{"formula": "RbBS3", "sg": "P21/c, No. 14", "case": "Ba-for-Rb substitution (BaRb), 1-in-8 replacement", "xc": "vdW-DF2", "remark": "doubtful: it includes the strain energy of another functional's geometry", "energy of substitution [eV]": -0.81}
{"formula": "kesterite MgCu2SnSe4", "case": "Ga-for-Sn substitution (GaSn), 1-in-4 replacement", "xc": "MACE-MPA-0 (machine-learned potential)", "energy of substitution [eV]": -0.58}
{"formula": "AgInSe2", "sg": "R-3m, No. 166", "case": "W-for-In substitution (WIn), 1-in-7 replacement", "xc": "MS-B86bl", "remark": "doubtful: it includes the strain energy of another functional's geometry", "energy of substitution [eV]": 2.03}
{"formula": "Cu2ZnSiSe2Te2", "sg": "C2, No. 5", "case": "As-for-Te substitution (AsTe), 1-in-12 replacement", "xc": "DFT (r2SCAN)", "energy of substitution [eV]": 0.51}
{"formula": "FeCo7", "sg": "Fm-3m", "case": "Al substituting for Fe, 1 in 4", "xc": "DFT (PBEsol)", "energy of substitution [eV]": -0.87}
{"formula": "A15 Mo3Ge", "sg": "Pm-3n, No. 223", "case": "Ni-for-Ge substitution (NiGe), 1-in-8 replacement", "xc": "DFT-LDA", "remark": "doubtful: it includes the strain energy of another functional's geometry", "energy of substitution [eV]": 0.47}
{"formula": "Ti2CrCo", "sg": "Fm-3m, No. 225", "case": "Zr-for-Ti substitution (ZrTi), 1-in-16 replacement", "xc": "DFT (r2SCAN)", "remark": "doubtful", "energy of substitution [eV]": 0.43}
{"formula": "Pd3Pt2NiGe3", "sg": "Pm", "case": "Zn substituting for Pt (4-fold site), 1 in 8", "xc": "DFT (r2SCAN)", "energy of substitution [eV]": 0.97}
{"formula": "Mg2TiIr5B2", "sg": "P4/mbm, No. 127", "case": "Ta-for-Ti substitution (TaTi), 1-in-4 replacement", "xc": "hybrid DFT (HSE06)", "remark": "doubtful", "energy of substitution [eV]": 0.60}
{"formula": "ScZr3Ru4", "sg": "R-3m, No. 166", "case": "Mg-for-Sc substitution (MgSc), 1-in-4 replacement", "xc": "DFT (PBEsol)", "energy of substitution [eV]": 1.12}
{"formula": "CsZn4P3", "sg": "P4/mmm, No. 123", "case": "K-for-Cs substitution (KCs), 1-in-4 replacement", "xc": "DFT (PBEsol)", "energy of substitution [eV]": 0.24}
{"formula": "Sr2CaInN", "sg": "P4/mmm, No. 123", "case": "La-for-Sr substitution (LaSr), 1-in-16 replacement", "xc": "MACE-MPA-0 (machine-learned potential)", "energy of substitution [eV]": -1.45}
{"formula": "CaTi2O4", "sg": "Cmcm, No. 63", "case": "Sb-for-Ti substitution (SbTi), 1-in-12 replacement", "xc": "r²SCAN+SOC", "remark": "doubtful: it includes the strain energy of another functional's geometry", "energy of substitution [eV]": 6.73}
{"formula": "La2Cu3AuAs4", "sg": "C222, No. 21", "case": "P-for-As substitution (PAs) (site 3 of 3), 1-in-12 replacement", "xc": "DFT (PBEsol)", "energy of substitution [eV]": -0.22}
{"formula": "BaMg2Ge2", "sg": "I4/mmm, No. 139", "case": "Li-for-Mg substitution (LiMg), 1-in-10 replacement", "xc": "PET-OMat-S (machine-learned potential)", "energy of substitution [eV]": -0.15}
{"formula": "LiGaPb2O6", "sg": "P-31m, No. 162", "case": "Sb-for-Pb substitution (SbPb), 1-in-6 replacement", "xc": "DFT (r2SCAN)", "remark": "doubtful: it includes the strain energy of another functional's geometry", "energy of substitution [eV]": -3.08}
{"formula": "Mg2ScNbO6", "sg": "R3", "case": "S substituting for O (site 1 of 2), 1 in 24", "xc": "DFT (r2SCAN)", "energy of substitution [eV]": 4.54}
{"formula": "ilmenite-type ZnGeO3", "sg": "R-3", "case": "Pb substituting for Zn, 1 in 8", "xc": "DFT-LDA", "remark": "doubtful: it includes the strain energy of another functional's geometry", "energy of substitution [eV]": 2.81}
{"formula": "B20 PtAl", "case": "Mn-for-Pt substitution (MnPt), 1-in-16 replacement", "xc": "DFT (r2SCAN)", "remark": "doubtful: it includes the strain energy of another functional's geometry", "energy of substitution [eV]": 1.70}
{"formula": "CsNaC2", "sg": "Pbcm, No. 57", "case": "N-for-C substitution (NC) (5-fold site), 1-in-16 replacement", "xc": "DFT (r2SCAN)", "energy of substitution [eV]": -0.47}
{"formula": "rhombohedral Bi2Te3", "case": "Sc-for-Bi substitution (ScBi), 1-in-14 replacement", "xc": "rVV10", "energy of substitution [eV]": -2.28}
{"formula": "Na4GeO4", "sg": "P-1, No. 2", "case": "H-for-O substitution (HO) (site 2 of 4), 1-in-16 replacement", "xc": "DFT (r2SCAN)", "energy of substitution [eV]": 5.69}
{"formula": "RbAgHgSe2", "sg": "C2/m, No. 12", "case": "Ni-for-Ag substitution (NiAg), 1-in-6 replacement", "xc": "SevenNet-0 (machine-learned potential)", "energy of substitution [eV]": 0.42}
{"formula": "CsAg3F6", "sg": "P1, No. 1", "case": "Cd-for-Ag substitution (CdAg) (site 1 of 3), 1-in-9 replacement", "xc": "DFT (r2SCAN)", "remark": "doubtful: the cells may be in different spin or electronic states, so their differences needn't come from the stated change", "energy of substitution [eV]": -3.21}
{"formula": "ω-Ti", "case": "substitutional Al dopant (AlTi) (14-fold site), 1-in-36 replacement", "xc": "MACE-MPA-0 (machine-learned potential)", "energy of substitution [eV]": -0.96}
{"formula": "Sr3Ag8In3", "sg": "C2/m, No. 12", "case": "Sn-for-In substitution (SnIn) (next to 6 Ag and 2 In), 1-in-6 replacement", "xc": "hybrid DFT (HSE06)", "remark": "doubtful: it includes the strain energy of another functional's geometry", "energy of substitution [eV]": 0.03}
{"formula": "WGe2", "sg": "I4/mmm, No. 139", "case": "Zr-for-W substitution (ZrW), 1-in-9 replacement", "xc": "hybrid DFT (HSE06)", "remark": "doubtful: it includes the strain energy of another functional's geometry", "energy of substitution [eV]": -1.20}
{"formula": "Ta2NbW3C6", "sg": "Cm, No. 8", "case": "Mo-for-W substitution (MoW) (site 2 of 3), 1-in-6 replacement", "xc": "DFT (r2SCAN)", "energy of substitution [eV]": -0.06}
{"formula": "anti-CdI2-type Ti2O", "case": "Bi-for-Ti substitution (BiTi), 1-in-18 replacement", "xc": "DFT (PBEsol)", "energy of substitution [eV]": 3.46}
{"formula": "AgSn2Sb", "sg": "R-3m", "case": "Ge substituting for Sn, 1 in 14", "xc": "r²SCAN+SOC", "remark": "doubtful: it includes the strain energy of another functional's geometry", "energy of substitution [eV]": 0.36}
{"formula": "1T-HfTe2", "sg": "P-3m1", "case": "Ga substituting for Hf, 1 in 9", "xc": "hybrid DFT (HSE06)", "remark": "doubtful: it includes the strain energy of another functional's geometry", "energy of substitution [eV]": 3.18}
{"formula": "MnAu3Cu4", "sg": "Pmma", "case": "Zn substituting for Mn, 1 in 4", "xc": "r²SCAN+rVV10", "remark": "doubtful: it includes the strain energy of another functional's geometry", "energy of substitution [eV]": 0.04}